a vacancy of oxygen at the 180-degree domain wall on (110) in polar orthorhombic (Pca21) HfO2 (with the tetragonal pattern reversed and the polar layers in register, charge +2, defect at (0.25, 0.75, 0.25) of the non-polar parent's cell, 3-fold O site, one defect per 73 Å² of wall, wall moving with oxygen crossing the cation plane) was studied in HSE06 on r2SCAN+rVV10 geometries (remark: not checked against measurements; depends on the cell's width; uncorrected for its images' field, which can attract the wall), where its barrier for the wall to step through the defect (easier direction) equals 0.274 eV, its barrier for the wall to step through the defect (harder direction) equals 1.366 eV, its highest overall climb for the wall to pass the defect (easier direction) equals 1.322 eV and its highest overall climb for the wall to pass the defect (harder direction) equals 1.366 eV. Within transition-state theory on r2SCAN+rVV10, the etch step (*O)3GeF + HF(g) → (*O)2GeF2 + *OH (HF breaking the Ge-O back bond; Ge in place of the reacting Si atom) on α-cristobalite SiO2(101) with 4.9 single silanols per nm² (1.63 nm² cell) (remark: this method missed its lab check on barriers; a lower path may exist) is found to have a log10 of the rate of crossing the barrier in s⁻¹ (from the gas at 1 Torr, per free site, 250 °C) of -3.2, a log10 of the rate of crossing the barrier in s⁻¹ (from the gas at 1 Torr, per free site, 600 °C) of -1.0, a log10 of the rate constant of crossing the barrier in s⁻¹ (from the adsorbed state, 25 °C) of -8.3, a log10 of the rate constant of crossing the barrier in s⁻¹ (from the adsorbed state, 250 °C) of 0.5 and a log10 of the rate constant of crossing the barrier in s⁻¹ (from the adsorbed state, 600 °C) of 5.1.